DFT results

Formula, Symmetry, Case, Functional, Remark, Result
InGaZnO₄ quenched into the amorphous state at 3 K ps⁻¹, -, "O atom (neighbours Ga at 1.85 Å (which has 4 O), Ga at 1.88 Å (3 O), In at 2.37 Å (6 O), In at 2.62 Å (6 O); 3.55 Å from the defect) at an O vacancy holding one H (charge 0; as H on metal; the missing O was bonded to 3 Ga; nearest metals Ga at 1.7 Å, Ga at 1.9 Å, Ga at 2.2 Å, Ga at 3.0 Å and Zn at 3.4 Å)", r2SCAN, a learned potential made the glass; this form is never the stable one in HSE06, net s spin on the atom (in its PAW sphere) 0.005 electrons; net p spin on the atom (in its PAW sphere) 0.058 electrons
InAlP2, P-4m2, H on P's site, HSE06, -, transition level above valence band (+2/0) 0.77 eV; transition level below conduction band (+2/0) 1.49 eV; transition level above valence band (0/-1) 1.72 eV; transition level below conduction band (0/-1) 0.54 eV
a free-standing (100) film of 6 cation layers cut from non-polar orthorhombic (Pbcn) ZrO2, -, "indexed on a 5.0 × 5.6 × 5.2 Å cell, in-plane lattice relaxed, with areas as cut, bare", r2SCAN+rVV10, "not checked against measurements; the Pbcn crystal isn't quite a minimum; the film left that phase as it relaxed, and what it became depends on the search", "mean bond length in cation layer 1 (counted from the surface, mean of both faces) 2.086 Å; mean bond length in cation layer 2 (counted from the surface, mean of both faces) 2.138 Å; mean bond length in cation layer 3 (counted from the surface, mean of both faces) 2.143 Å"
a Si vacancy with added H near the interface of HfSiO4 on Si(001), -, "3.1 Å into the Si from interface 1, the upper (001) face of Si against HfSiO4", r2SCAN, one site in one model; one charge is only metastable; the defect moves or rebonds away from this site; its rebonding leaves an atom further out short of a bond; its depth differs with its charge; the same calculation in HSE06 missed its lab check, transition level above valence band of Si (+2/+1) -0.76 eV
otherwise Cl-covered Si(001)-2×1, -, "reaction InCl3(g) → InCl2* + Cl* (dissociative adsorption) at the two atoms of one dimer (bare Si and bare Si), 2.36 nm² cell", r2SCAN+rVV10, -, length of the new In-Si bond in the product 2.59 Å; length of the new Cl-Si bond in the product 2.06 Å
a-In-Ga-O (cation ratio In:Ga = 2:1), -, "In atom (with a share of the trapped electrons; neighbours O at 2.19, 2.19, 2.20 and 2.23 Å; nearest metal In at 2.77 Å; 4.04 Å from the defect) at interstitial H (charge -1; as a hydroxyl; nearest metals Ga at 2.4 Å, In at 2.7 Å, In at 2.8 Å, Ga at 2.8 Å and In at 3.0 Å)", r2SCAN, "a learned potential made the glass; it may ionize in a larger cell; metals trap two of the electrons, and in HSE06 such forms are almost never as stable as charge +1", gain of s electrons in the atom's sphere (relative to the same atom without the defect) 0.14
zinc-blende ZnS, F-43m, "S on Zn's site, charge 0, atom: Zn with 4 S at 2.25 to 2.37 Å, 4.5 Å from the defect", r2SCAN, -, Bader charge of Zn (ground state) 0.93 e; change in the Bader charge of Zn (from the perfect crystal) -0.01 e
interstitial O in amorphous Ga-Zn oxide (Ga:Zn = 5:1), -, "at a site where it rests at charge 0 as a peroxide ion, with O bonded to Ga at 2.00 Å, Zn at 2.32 Å, and O bonded to Ga at 1.89 Å, Ga at 1.93 Å, Fermi level at the conduction band minimum, against ½O2", HISS, "a learned potential made the glass; not checked against measurements, and a related check on crystals missed; a single hole may be bound too weakly; one site in one model", formation energy (charge -1) -1.07 eV
Si2N2O, Cmc21, "C on N's site next to C on N's site, charge -1, spin 1/2, about C1 symmetry, nucleus: C with 3 Si at 1.75 to 1.76 Å, part of the defect, 2.82 Å from the atom with the most spin", r2SCAN on HSE06 geometries, in a test radical the isotropic part was over 25% off the all-electron value, isotropic ¹³C hyperfine coupling a 63.5 MHz; axial ¹³C hyperfine coupling b (A∥ = a + 2b) 19.1 MHz
Ru, No. 194, "solute element W at the (0001)-oriented free surface, unreconstructed, B-type step (close-packed, triangular microfacet) on the vicinal (01-19) surface, mean terrace width 10.5 Å, alternating A and B steps, one W per 8.1 Å of step edge, relative to W substituting for a surface-layer Ru atom at the terrace centre", r2SCAN+rVV10 on rescaled PBEsol geometries, not checked against measurements, "site energy (in place of a step-edge Ru atom) 0.18 eV; site energy (in place of a top-layer Ru atom at the step's foot) -0.32 eV; site energy (attached to the step as an adatom, with the extra Ru atom at the bulk's energy) 0.99 eV; site energy (as an adatom on the terrace, with the extra Ru atom at the bulk's energy) 1.92 eV"
Mo(CH2CHCHCH2)3 adsorbed on Mo(110) precovered with 9.1 O per nm², -, 1.75 nm² cell, rev-vdW-DF2, -, longest C-H bond length within the adsorbate 1.16 Å
amorphous Ga-Zn oxide (Ga:Zn = 2:1), -, "O atom (bonded to 2 Ga and 1 Zn; 2.19 Å from the defect) at interstitial H (charge -1; as a hydroxyl; nearest metals Ga at 2.4 Å, Zn at 2.5 Å, Ga at 2.7 Å, Zn at 2.8 Å and Ga at 2.9 Å)", LAK on r2SCAN geometries, such values missed their lab check; a learned potential made the glass; metals trap two of the electrons; includes a lasting rearrangement of the glass, quadrupole coupling C_Q of ¹⁷O 4.83 MHz
"amorphous multicomponent oxide with In, Ga and Zn cations in a mole ratio of 10:1:1", -, "O atom (bonded to 2 In and 1 Zn; 2.80 Å from the defect) at interstitial H (charge -1; as H on metal; nearest metals In at 1.8 Å, Zn at 2.2 Å, In at 2.8 Å, In at 3.2 Å and In at 3.2 Å)", LAK on r2SCAN geometries, such values missed their lab check; a learned potential made the glass; usually not the lowest form at this charge; includes a lasting rearrangement of the glass, quadrupole coupling C_Q of ¹⁷O 4.53 MHz
ZB GaAs, -, "Cr-on-Ga substitution (Cr_Ga), charge -1, spin 2, about Cs symmetry, nucleus: Ga with 4 As at 2.43 to 2.47 Å, 3.99 Å from the atom with the most spin, mean of 2 alike", HSE06, the isotropic part lacks core polarization, principal ⁶⁹Ga hyperfine value (smallest in size) 27.0 MHz; principal ⁶⁹Ga hyperfine value (middle in size) 27.3 MHz; principal ⁶⁹Ga hyperfine value (largest in size) 29.1 MHz
alpha-cristobalite SiO₂ (101) surface carrying 4.9 × 10¹⁴ single silanols/cm², -, "band of the O-H stretch of OH bonded to Hf (the higher in wavenumber of 2 such; one mode per cell) at the reacting site after the step Hf-O-H* + SiH(NMe2)3 → Hf-O-SiH(NMe2)2* + HNMe2 (earlier: HfCl4 binds at O-H and loses Cl as HCl, then H2O replaces the grafted group's Cl with OH, releasing HCl (three times)), cell area 1.6 nm²", rev-vdW-DF2, not checked against measurements; the product may have lower forms, "infrared intensity (per cell, field normal to the surface) 7.8 km/mol"
β-Si3N4(0001) with 6.0 Si-H and 6.0 NH per nm², -, "Hf atom (bonded to H and 4 Cl) of intact adsorbed HfCl4, coverage 0.67 per nm²", r2SCAN on r2SCAN+rVV10 geometries, -, Bader charge of Hf (ground state) 2.32 e
In₂O₃ with an amorphous structure, -, "In atom (bonded to 5 O; 3.81 Å from the defect) at an O vacancy (charge +2; the missing O was bonded to 4 In; nearest metals In at 2.4 Å, In at 2.4 Å, In at 2.4 Å, In at 2.5 Å and In at 3.1 Å)", LAK on r2SCAN geometries, "such values missed their lab check, which had only other elements; a learned potential made the glass", quadrupole coupling C_Q of ¹¹⁵In 196 MHz
wurtzite ZnO, -, "Sb-on-Zn substitution (Sb_Zn), charge state +2, 1 unpaired electron, free-carrier scattering neglected, directionally averaged", r2SCAN + T-matrix and Boltzmann transport, this method missed its lab check on dopants that give free carriers; the defect's scattering is probably a little low; leaves out scattering by the defect's spin or reorientation, lattice thermal conductivity at 300 K (1e17 defects/cm³) 47.9 W/(m K); lattice thermal conductivity at 300 K (1e18 defects/cm³) 46.2 W/(m K); lattice thermal conductivity at 300 K (1e19 defects/cm³) 37.4 W/(m K); lattice thermal conductivity at 300 K (1e20 defects/cm³) 18.9 W/(m K); lattice thermal conductivity at 300 K (1e21 defects/cm³) 4.92 W/(m K)
clean Cu(111), -, "Cl atom (in Cl4W; bonded to W, and to 2 Cu of the surface) of the adsorbed product of the step WCl5 → WCl4* + Cl*, 1.14 nm⁻² coverage", r2SCAN+rVV10, may be in another magnetic state; the product may have lower forms, bond length Cl-W 2.41 Å; shortest bond length Cl-Cu (to the surface) 2.52 Å; longest bond length Cl-Cu (to the surface) 2.66 Å; height above the adsorbate-free surface's top heavy atom 2.3 Å
4H-SiC, No. 186, "Be-As pair (Be_Si–As_Si), 4H polytype, charge 0, spin 1/2, on the hexagonal site of Si and the quasi-cubic site of Si, about C1 symmetry, nucleus: Si with 4 C at 1.86 to 1.90 Å, 1.86 Å from the atom with the most spin, the 3rd highest in isotropic coupling's size of 3 such", DD-PBE0 on HSE06 geometries, the isotropic part lacks core polarization, isotropic ²⁹Si hyperfine coupling a 22.4 MHz; axial ²⁹Si hyperfine coupling b (A∥ = a + 2b) 0.42 MHz
amorphous MgSiO3, -, "one triplet O2 molecule, at one cell's bottleneck, in a ring of 1 Mg, 4 Si and 5 O atoms, centred 1.8 Å from the nearest atom of the undisturbed glass, closest contact O to Mg 2.14 Å", transition-state theory on r2SCAN+rVV10, not checked against measurements; a learned potential made the glass; the search can miss sites where the gas takes an electron or reacts; a lower path may be missing; uncertain by an order of magnitude or more; a real film may be far more permeable, "log10 of the permeability in mol/(m s Pa) (that cell's, dilute gas, 25 °C) -63.8; log10 of the permeability in mol/(m s Pa) (that cell's, dilute gas, 200 °C) -46.2; log10 of the permeability in mol/(m s Pa) (that cell's, dilute gas, 400 °C) -37.2; log10 of the permeability in mol/(m s Pa) (that cell's, dilute gas, 900 °C) -28.0"
HfN, No. 225, [111] tensile deformation with full transverse and shear relaxation, r2SCAN, past the first instability in r2SCAN, volume change (at 35% tensile strain) 24.1 %; volume change (at 37.5% tensile strain) 26.6 %; volume change (at 40% tensile strain) 29.2 %; volume change (at 42.5% tensile strain) 31.3 %; volume change (at 45% tensile strain) 33.7 %; volume change (at 47.5% tensile strain) 35.5 %
zinc-blende InAs, No. 216, "Co-on-In substitution (Co_In), defect conc. 1E20/cm3, q = -1, 3 unpaired e⁻, excl. free-carrier scattering", PBEsol (partly with r2SCAN force constants) + T-matrix and Boltzmann transport, the same calculation in r2SCAN missed its lab check on dopants that give free carriers; the defect's scattering is probably a little low; leaves out scattering by the defect's spin or reorientation; the host's gap nearly or wholly closes in this functional, lattice thermal conductivity at 300 K (free paths limited by boundaries to 20 nm) 2.70 W/(m K); lattice thermal conductivity at 300 K (free paths limited by boundaries to 100 nm) 5.39 W/(m K); lattice thermal conductivity at 300 K (free paths limited by boundaries to 1000 nm) 10.3 W/(m K)
"amorphous multicomponent oxide with In, Ga and Zn cations in a mole ratio of 2:3:1", -, "O atom (bonded to 2 In and 2 Ga; 2.71 Å from the defect) at an O vacancy holding two H (charge 0; as two H on metals; the missing O was bonded to 2 In and 2 Ga; nearest metals Ga at 2.2 Å, In at 2.3 Å, In at 2.4 Å, Ga at 2.5 Å and In at 3.4 Å)", r2SCAN, "such values missed their lab check; a learned potential made the glass; the sign means little, as η is near 1", quadrupole coupling C_Q of ¹⁷O -2.80 MHz; field-gradient asymmetry η 0.91